| crystal | case | functional | remark | result |
|---|---|---|---|---|
| rhombohedral CaMgC2O6(10-14)/monoclinic La2SiO5(10-1) junction | - | r2SCAN+rVV10 with HSE06 band edges | - | hole barrier from CaMgC2O6 into La2SiO5 -0.53 eV; electron barrier from La2SiO5 into CaMgC2O6 0.43 eV |
| crystalline V3AlN4/a-ZrO2 interface, with 4.5 interfacial O atoms per nm² | - | DFT (r2SCAN) | a learned potential made the glass | electrode work function (WF) after interface cleavage 6.125 eV |
| NiSi–Si(111) interface, with interfacial Be | - | r2SCAN with HSE06 band edges | this method failed its lab check | Φ_Bn 0.60 eV; Φ_Bp 0.52 eV |
| InTa/a-ZrO2 interface | - | DFT (r2SCAN) | a learned potential made the glass | electrode work function (WF) after interface cleavage 4.193 eV; ideal work of separation with unrelaxed surfaces 0.785 J m-2 |
| TiSi2(021) (Cmcm)/monoclinic HfTe3(001) stack | - | r2SCAN+rVV10 | - | work of separation 0.57 J m-2; minimum atom–atom distance between film and substrate 2.62 Å; work function difference (TiSi2 minus HfTe3) -0.10 eV |
| cubic V(110)/rhombohedral ZnGeO3(0001) stack | - | r2SCAN+rVV10 | - | minimum atom–atom distance between film and substrate 2.22 Å; interface dipole Δ 1.58 eV |
| interface of Ge0.40625Si0.59375 with Ge0.25Si0.75 on a (001) Ge0.25Si0.75 substrate | - | HSE06 with spin–orbit coupling | - | electron barrier from Ge0.40625Si0.59375 into Ge0.25Si0.75 -0.094 eV; hole barrier from Ge0.40625Si0.59375 into Ge0.25Si0.75 0.162 eV; calculated band gap E_g of Ge0.40625Si0.59375 0.951 eV; calculated band gap E_g of Ge0.25Si0.75 1.020 eV |
| P3121 AlPO4(10-10) on P2/c YTaO4(001) | - | r2SCAN+rVV10 with HSE06 band edges | - | hole barrier from AlPO4 into YTaO4 -1.62 eV; electron barrier from YTaO4 into AlPO4 0.59 eV |
| tetragonal Sr2TiO4(001) contacted by tetragonal Pt2Si(100) | - | r2SCAN+rVV10 with HSE06 band edges | this method failed a lab check: a barrier's change between two metals on one substrate | Φ_Bn 0.91 eV; Φ_Bp 2.63 eV |
| Mo3Sr/a-HfO2 interface | - | DFT (r2SCAN) | a learned potential made the glass; this method failed a lab check: effective work function on HfO₂ | eWF 3.241 eV |
| S substituting for Ge or Si at the NiSi0.5Ge0.5(010)/Si0.5Ge0.5(001) interface | areal density 1.62 × 10¹⁴ cm⁻² | DFT (r2SCAN) | a lone dopant may differ; an idealized interface; this method failed its lab check | electron injection barrier at the contact 0.52 eV; SBH for holes 0.08 eV |
| cubic HfO2(111) (distorted by relaxation)/hexagonal Ru(0001) stack | - | r2SCAN+rVV10 | this method missed its lab check | out-of-plane static permittivity of the film's bulk crystal 31.9; optical permittivity ε_opt of the film material (bulk crystal, along the film normal) 4.93 |
| Lu3Si5–Si(111) interface, with interfacial Te | - | r2SCAN with HSE06 band edges | this method failed its lab check | Φ_Bn 0.12 eV; Φ_Bp 1.00 eV |
| interface of BaTiO3 with LaIn0.75Sc0.25O3 on a (001) BaTiO3 substrate | - | a dielectric-dependent hybrid with spin–orbit coupling | this method failed a lab check: barrier for electrons | electron barrier from BaTiO3 into LaIn0.75Sc0.25O3 2.355 eV |
| crystalline Nb3HfN4/a-HfO2 interface | - | r2SCAN with HSE06 band edges | a learned potential made the glass; doubtful | Φ_Bp 4.386 eV |
| Ta2C–Ge(100) interface | - | r2SCAN with HSE06 band edges | this method failed its lab check | Φ_Bn 0.51 eV; Φ_Bp 0.14 eV |
| amorphous Al0.64Ti0.36O1.68 on GaN(0001) | - | r2SCAN with dielectric-dependent hybrid r2SCAN band edges | a learned potential made the glass; doubtful; this method failed its lab check | hole barrier from GaN into Al0.64Ti0.36O1.68 0.77 eV |
| P-62m TaN(10-11) on Fddd TiSi2(111) | - | r2SCAN+rVV10 | - | work of separation 2.30 J m-2; minimum atom–atom distance between film and substrate 1.81 Å; work function difference (TaN minus TiSi2) -0.51 eV |
| hexagonal Ru7B3(0001)/hexagonal YGa2(0001) stack | - | r2SCAN+rVV10 | - | work of separation 3.95 J m-2; minimum atom–atom distance between film and substrate 2.60 Å; work function difference (Ru7B3 minus YGa2) 0.97 eV |
| cubic Mg2Ge(111)/monoclinic NdS2(011) stack | - | r2SCAN+rVV10 | - | work of separation 1.02 J m-2; minimum atom–atom distance between film and substrate 2.49 Å; interface dipole Δ 0.04 eV |
| Ca(001) on top of LaB6(111) | - | r2SCAN+rVV10 | - | work of separation 1.24 J m-2; work of adhesion W_ad (at most 2γ_metal) 1.10 J m-2; Young's contact angle 0 deg; equilibrium interface separation d_eq 1.98 Å |
| cubic PbSe(111)/trigonal SrZn2As2(0001) junction | - | r2SCAN+rVV10 with HSE06 band edges | - | hole barrier from PbSe into SrZn2As2 0.26 eV |
| Cd in place of Al or Ga at the interface of Al0.25Ga0.75As on GaAs(001) | 1.56×10¹⁴ per cm² | hybrid DFT (HSE06) | - | relative energy (Ga site in bulk-like GaAs vs. main interface site) -0.01 eV; ΔE vs. main interface site (Ga site, GaAs atomic layer 1) 0.00 eV; energy at the Ga site in the second atomic layer of Al0.25Ga0.75As relative to the main interface site 0.00 eV; relative energy (Ga site in bulk-like Al0.25Ga0.75As vs. main interface site) 0.02 eV |
| vertical ZnPS3/PtSSe heterostructure of monolayers | - | r2SCAN+rVV10 with HSE06 band edges | - | electron barrier from PtSSe into ZnPS3 0.527 eV |
| BaHf0.75Ge0.25O3/PbHfO3 on PbHfO3(001) | - | a dielectric-dependent hybrid with spin–orbit coupling | - | hole barrier from BaHf0.75Ge0.25O3 into PbHfO3 -1.088 eV; calculated band gap E_g of BaHf0.75Ge0.25O3 5.854 eV; calculated band gap E_g of PbHfO3 3.484 eV |
| Pm-3m NiAl(110) on I-42d AgGaS2(101) | - | r2SCAN+rVV10 | - | minimum atom–atom distance between film and substrate 2.34 Å; interface dipole Δ 0.21 eV |
| Pd(111) on top of LiCl(001) | - | r2SCAN+rVV10 | - | equilibrium interface separation d_eq 2.70 Å |
| hexagonal Pt2Si3(0001)/orthorhombic YGe(111) stack | - | r2SCAN+rVV10 | - | work of separation 2.37 J m-2; minimum atom–atom distance between film and substrate 2.41 Å; work function difference (Pt2Si3 minus YGe) 0.62 eV |
| hexagonal Si3N4(11-20)/hexagonal AlN(10-10) junction | - | r2SCAN+rVV10 with HSE06 band edges | - | hole barrier from Si3N4 into AlN -0.43 eV; electron barrier from AlN into Si3N4 -0.28 eV |
| tetragonal TaMoN(001)/tetragonal Ba3In2O6(001) stack | - | r2SCAN+rVV10 | - | minimum atom–atom distance between film and substrate 2.06 Å; interface dipole Δ 0.25 eV |
| cubic ScAuSn(110) contacted by tetragonal Pt2Si(112) | - | r2SCAN+rVV10 with HSE06 band edges | this method failed a lab check: a barrier's change between two metals on one substrate | Φ_Bn 0.21 eV; Φ_Bp -0.06 eV |
| tetragonal Ga2Te5(100)/tetragonal Nd2O2Te(101) junction | - | r2SCAN+rVV10 with HSE06 band edges | 4f levels left out | hole barrier from Ga2Te5 into Nd2O2Te -1.35 eV; electron barrier from Nd2O2Te into Ga2Te5 -2.02 eV |